Simulation summary

Calculations on CsCl4 (cesium chloride) (space group Pm-3m) with r2SCAN meta-GGA yield a net moment of 0.00 μB per atom.
Calculations on Cs2AgVCl6 (space group P-3m1) with r²SCAN+rVV10 (remark: the magnetic order is undecided) yield a net moment of 0.20 μB per atom.
Calculations on BaCd(CO3)2 (space group R-3) with r²SCANh yield a net moment of 0.00 μB per atom.
Calculations on Na2YTl (space group Fm-3m) with r2SCAN meta-GGA yield a net moment of 0.00 μB per atom.
Calculations on BaAc2O4 (barium actinium oxide) (space group I-42d) with HSE06 hybrid DFT yield a net moment of 0.00 μB per atom.
With r²SCAN+U, we obtain for K3Na2Mn3F12 (potassium sodium manganese fluoride) (space group Pmm2) a net moment of 0.26 μB per atom.
With optB86b-vdW, we obtain for Ti (space group Fm-3m) a net moment of 0.00 μB per atom.
With r²SCAN+U, we obtain for SrMnGe2O6 (space group C2/c) a net moment of 0.00 μB per atom.
With DFT (PBE), we obtain for CsK intermetallic (space group P-6m2) a net moment of 0.00 μB per atom.
With r²SCAN+U, we obtain for quadruple perovskite LaCu3Fe4O12 a net moment of 0.00 μB per atom.
Calculations on CdBe3Te4 (space group I-42m) with r²SCAN+rVV10 yield a net moment of 0.00 μB per atom.
With r2SCAN meta-GGA, we obtain for Hf8Fe11Co4Zn (space group C2/m) a net moment of 1.04 μB per atom.